Mo((CH3)3CN)2(N(CH3)2)2 adsorbed on Mo(110) precovered with 3.4 C2H5 per nm², slab cell with a surface area of 1.75 nm² by RPBE//rev-vdW-DF2 (remark: the same calculation in rev-vdW-DF2 missed its lab check on clean surfaces; the layer rearranges into a higher form than its reference, and a lower one may exist) → adsorption energy E_ads (negative = bound) 2.95 eV, change in adsorption energy relative to the clean surface (positive = weaker binding) 3.38 eV
SiMe3(NMe2) adsorbed on amorphous SiO2 with 2.1 OSiMe3 and 2.1 OH per nm², non-dissociative adsorption, θ = 0.69 nm⁻² by rev-vdW-DF2//r2SCAN+rVV10 (remark: not checked against measurements; one small patch, and a learned potential made the glass; the surface is metastable, as it has a lower form) → adsorption energy (negative if bound) -0.45 eV
MeOH adsorbed on Si(100)-(2×1), with one NH2 and one H on each dimer, and every NH2 on the same side of the row, non-dissociative adsorption, θ = 0.85 nm⁻² by HSE06-D3//r2SCAN+rVV10 (remark: not checked against measurements) → adsorption energy (negative if bound) -0.59 eV
CF3 adsorbed on fluorinated α-Al2O3(0001), with 15.3 bridging F per nm², coverage 0.73 per nm², intact by r2SCAN+rVV10 (remark: not checked against measurements) → adsorption energy (negative if bound) -0.21 eV